Simulation summary

r2SCAN predicts that monoclinic RaBaCu<sub>4</sub>As<sub>4</sub> (radium barium copper arsenide) in C2/m has a magnetic moment of 0.00 μB per atom.
r2SCAN gives KZn2ReN4 in P3 a magnetic moment of 0.00 μB per atom.
PBEsol gives Ca3Ag3TlP2 in P-62m a magnetic moment of 0.00 μB per atom.
r2SCAN+D4 predicts that triclinic F3 N3 O2 Ti4 in P1 has a magnetic moment of 0.00 μB per atom.
r2SCAN gives CuPt-ordered InGaAs<sub>2</sub> in R3m a magnetic moment of 0.00 μB per atom.
r2SCAN gives tetragonal NaGaGe (sodium gallium germanide) in P4/nmm a magnetic moment of 0.00 μB per atom.
r2SCAN gives ScTi2O4 in I4/mmm a magnetic moment of 0.00 μB per atom.
r2SCANh predicts that triclinic Hg1 P2 Se6 Sn1 in P-1 has a magnetic moment of 0.00 μB per atom.
r2SCAN+rVV10 predicts that cubic Rb<sub>2</sub>NaScF<sub>6</sub> (rubidium sodium scandium fluoride) in Fm-3m has a magnetic moment of 0.00 μB per atom.
r2SCAN+U gives perovskite InCrO<sub>3</sub> a magnetic moment of 0.00 μB per atom.
r2SCAN+rVV10 predicts that orthorhombic tantalum oxytrifluoride in Imm2 has a magnetic moment of 0.00 μB per atom.
r2SCAN predicts that LiCu2VO4 in P-42m has a magnetic moment of 0.00 μB per atom.
r2SCAN+rVV10 predicts that rhombohedral RbNa<sub>2</sub>Au<sub>3</sub>Bi<sub>2</sub> intermetallic in R-3m has a magnetic moment of 0.00 μB per atom.
PBEsol gives Ti2Os in Cmcm a magnetic moment of 0.00 μB per atom.
rev-vdW-DF2 predicts that rhombohedral Cs11 F11 Hg4 Te4 in R3m has a magnetic moment of 0.00 μB per atom.
r2SCAN+U gives ScAlMoO6 in P321 a magnetic moment of 0.00 μB per atom.